cubic molybdenum (Im-3m), O_i–S_Mo defect pair, 108-site supercell; RPBE on rescaled r2SCAN geometries (remark: not checked against measurements; the interaction reaches far, so further shells and periodic images may matter; only an order of magnitude, with no vibrational entropy); equilibrium log₁₀[c_pair/(c1 c2)] in dilute solution at 100 °C (c1 and c2 for unpaired atoms, all concentrations per host atom): 22.5; equilibrium log₁₀[c_pair/(c1 c2)] in dilute solution at 400 °C (c1 and c2 for unpaired atoms, all concentrations per host atom): 12.3
amorphous Ga2O3, O atom (bonded to 3 Ga at 1.88 to 1.93 Å), defect-free, quenched sample 5; LAK on r2SCAN geometries (remark: such values missed their lab check; a learned potential made the glass); C_Q (e²qQ/h) of ¹⁷O: 4.70 MHz
interstitial H near the Al₂O₃/Al₀.₂₅Ga₀.₇₅N(0001) interface, 4.6 Å into the amorphous Al2O3 from interface 2, the N face, (000-1), of Al0.25Ga0.75N against Al2O3, bonded to 1 O at charge +1, bonded to 2 Al at charge -1; HSE (remark: one site in one model; its depth differs with its charge; this method missed its lab check); spacing of the (q/q−1) and (q+1/q) charge transition levels, U_eff = ε(q/q−1) − ε(q+1/q), at q = 0: -3.49 eV
SiHI2 adsorbed on Co/Si-terminated CoSi(100) precovered with 1.9 (EtCp) per nm², 1.56 nm² cell; RPBE//rev-vdW-DF2 (remark: the same calculation in rev-vdW-DF2 missed its lab check on clean surfaces; the clean surface's cell may differ in width); weakening of adsorption relative to the clean surface (positive if weaker): 0.47 eV
W monomer on Cu(111) with a quarter of the first-layer atoms replaced by Ge; RPBE (remark: not checked against measurements; the adatom is metastable, as it's lower once it enters or rearranges the surface; functionals disagree on its spin; the added element's arrangement is assumed); minimum activation energy for surface diffusion by hopping: 0.096 eV
entrance-channel complex for gas-phase formation of Mo(SiBrF₂)Br₃ from MoBr₄ and SiF₂ by insertion, triplet; ωB97X-D3(BJ); entropy relative to the separated reactants at 298 K and 1 bar: -146.8 J/(mol K); Mo–F bond length (additional bond between the reactants): 2.30 Å; Mayer bond order (MBO) of the additional Mo–F bond linking the reactants: 0.20; Σq_Hirshfeld (atoms of reactant 1): 0.05 e; summed atomic spin populations Σρ_spin of the reactant 1 fragment: 1.96
cubic germanium (Fd-3m), interstitial boron atom at a 30° Shockley partial dislocation, Burgers vector 1/6⟨112⟩, line along ⟨110⟩, glide plane (111), core structure: glide set, with its core atoms paired along the line, one defect per 16.1 Å of line; HSE06 on r2SCAN geometries (remark: not checked against measurements; an electronic state is unsure); stable q (core site, EF − EV = Eg/2): -1 e; equilibrium charge state q in the bulk for EF = E_VBM + Eg/2: 1 e; Fermi level above the bulk VBM at which the defect in the bulk changes between charge states +1 and -1: 0.51 eV
oxidation of the Si-Si bond in the silicon cluster model SiF₃-SiH₃ by aqueous H₂O₂/NH₃, 3 further explicit waters, etchant at 1 mol/L, its parts already together, multistep oxidation; PBE0-D3(BJ)/SMD//B3LYP-D4 (remark: this method missed its lab check; a deeper minimum may come first, from which it would be higher); ΔG‡ at 25 °C (maximum rise in G from the reactants or any prior minimum): 36.2 kJ mol⁻¹; log10 of the Eyring rate constant per bond (s⁻¹) at 25 °C and 1 M preassociated etchant: 6.4
amorphous In₂O₃, In atom (neighbours O at 2.05, 2.11, 2.16 and 2.19 Å; H at 1.88 Å; nearest metal In at 3.25 Å; 1.88 Å from the defect) at interstitial H (charge -1; as H on metal; nearest metals In at 1.9 Å, In at 2.7 Å, In at 2.9 Å, In at 3.1 Å and In at 3.2 Å); LAK on r2SCAN geometries (remark: such values missed their lab check, which had only other elements; a learned potential made the glass; usually not the lowest form at this charge); ¹¹⁵In NQCC (C_Q): 188 MHz; electric field gradient asymmetry parameter: 0.72
α-AlF3(01-12) with one added AlF3 unit, ligand transfer F* + HI → I* + HF, which hands I to the added Al atom (originally bonded to 5 F), 1.92 nm² cell; rev-vdW-DF2//r2SCAN+rVV10 (remark: r2SCAN+rVV10 missed its lab check on barriers; the barrier may be largely the molecule's release from another site); activation energy from the adsorbed state: 1.45 eV; transition state energy with respect to the separated reactants: 0.75 eV; backward barrier from the adsorbed product state: 0.70 eV
gaseous In(CH3C(O)O); ωB97X-D3(BJ); dipole moment: 0.45 D
the reaction Si2H6* → 2 SiH3* on Rh(211) precovered with 1.7 hfac per nm², 1.78 nm² cell, hfac: hexafluoroacetylacetonate; rev-vdW-DF2 (remark: this method missed its lab check on clean surfaces' barriers; the layer has a lower arrangement that the search missed; the layer rearranges into a higher form than its reference, and a lower one may exist; the search may have missed a lower arrangement of the layer; the path may rise further; only an estimate, as no saddle converged); TS energy vs. gas-phase reactant: -0.08 eV
loss of one H atom from adsorbed CH₂CH₂CO to the Ir(100) surface, leaving CHCH₂CO* and H*; optB88-vdW//rev-vdW-DF2 (remark: the same calculation in rev-vdW-DF2 missed its lab check); forward barrier Ea,fwd, referenced to the adsorbed reactant: 0.43 eV
Rh interstitial in a-ZnSnO₃, charge +3, Fermi level at mid-gap, mean over cells' lowest sites; r2SCAN+rVV10 on r2SCAN geometries (remark: not checked against measurements; a learned potential made the glass); insertion energy relative to bulk Rh: -0.69 eV; solution energy referenced to the isolated Rh atom: -6.48 eV
the fcc Rh(111) / about 10 Å of melt-quenched Ta2N / fcc Rh(111) junction, the lowest in energy of 3 small samples, listed from the bottom up, close-packed rows parallel, the two leads aligned; r²SCAN (remark: a learned potential made the glass; the film has at least partly crystallized); Bader charge transfer per unit area, bottom Rh (positive when this Rh donates electrons): -6.7 e/nm²; total Bader net charge of the Ta₂N divided by cross-sectional area: 13.5 e/nm²; net Bader charge of the upper Rh normalised to interface area: -6.8 e/nm²
amorphous mixed oxide of indium, gallium and zinc in the atomic proportions 1:1:2, 11 O atoms (those within 4 Å of the defect) at interstitial H (charge -1; as H on metal; nearest metals Ga at 1.7 Å, In at 1.9 Å, Zn at 2.8 Å, Zn at 2.9 Å and Zn at 3.2 Å); r²SCAN (remark: not checked against measurements; a learned potential made the glass; usually not the lowest form at this charge; without the cell's charged background, about 0.2 eV higher per unit of positive charge); mean initial-state chemical shift in O 1s binding energy with respect to the same sites in the defect-free host: -0.25 eV
product complex of the gas-phase ligand exchange Al(N(CH3)2)3 + Si2H6 → AlH(N(CH3)2)2 + CH3N(CH3)SiH2SiH3, singlet; ωB97M-V//ωB97X-D3(BJ) (remark: not checked against measurements); H_rel (298 K, separated reactants as zero): -60.0 kJ mol⁻¹
the reactant complex of the gas-phase oxidative addition Rh(EtCp) + H2O → RhH(EtCp)(OH), triplet; ωB97X-D3(BJ); entropy relative to the separated reactants at 298 K and 1 bar: -120.7 J/(mol K); Σq_Hirshfeld (atoms of reactant 1): -0.17 e; summed atomic spin populations Σρ_spin of the reactant 1 fragment: 1.96
clean (0001) surface of cobalt, surface Co atom (bonded to 9 Co, and to Cl of the adsorbate; 0.1 Å above the adsorbate-free surface's top heavy atom; one of 3 alike) beside the adsorbed product of the step MoO2Cl2 → MoO2Cl* + Cl*, coverage 1.19 per nm²; RPBE ΔSCF on r2SCAN+rVV10 geometries (remark: its lab check passed, but had no case like this; its calibration, in a metal, may not carry over; the product may have lower forms; about the mean of a spin-split line); EB(Co 2p3/2) (EF = 0, calibrated to one experimental line): 778.08 eV
diffusion of the pair of substitutional Ti and a vacancy on Si sites along the (112)[1-10] symmetric tilt grain boundary in C11b MoSi2; GGA-PBEsol (remark: not checked against measurements); Em along [1-10]: 2.59 eV; Em along [11-1]: 4.13 eV; lowest activation energy for migration along the boundary minus that in the bulk: 1.48 eV; migration barrier in the easiest direction minus the bulk's, plus the segregation energy: -0.75 eV
Pca2₁ ZrO₂ with Y on 6.25% and W on 3.12% of the cation sites, stress-free, one quasi-random Zr29Y2WO64 cell, lowest unconstrained path found for polarization reversal in 32 formula units; r²SCAN (remark: not checked against measurements); energy barrier for polarization reversal: 20.4 meV per formula unit
Br-for-OH exchanged AlN(10-10) at 1.1 per nm², with one OH on each top Al and one H on each top N before the exchange, 0.93 nm² cell; r2SCAN+rVV10 (remark: the starting surface has a lower form); ⟨q_Bader⟩, added Br, CN_Al = 1: -0.80 e; d(Br-Al), mean for added Br bonded to 1 Al: 2.325 Å
bare tetragonal SrTiO3(001), TiO2-ended, ordered monolayer of the carboxylic acid C13H26O2 (R-COOH → RCOO* + H*, R = dodecyl, H* on a surface anion); BEEF-vdW on rev-vdW-DF2 geometries (remark: not checked against measurements; a small difference, which magnifies errors); reaction energy per additional molecule as coverage goes from 3.30 to 4.95 nm⁻² (negative if favourable): -1.1 eV
hydrogen interstitial defect in a-In-Nb-O, In/Nb = 5/1, mean over sites, Fermi level at the conduction band minimum, against ½H2; HSE06 (relaxed in HSE06) (remark: a learned potential made the glass; not checked against measurements; single trapped electrons weren't searched, and may be lower in hybrids; some of its traps are shallow in r2SCAN, and may ionise in a larger cell); ΔEf (charge -1): 0.30 eV